With DFT (PBEsol), we obtain for monoclinic (P21/c) ZrO2 with Sc on 6.25% of the cation sites and V on 6.25% of the cation sites (stress-free, one quasi-random Zr28Sc2V2O64 cell) (remark: not checked against measurements) an energy difference from the polar Pca2_1 phase, E − E(Pca2_1) of -45.9 meV per formula unit.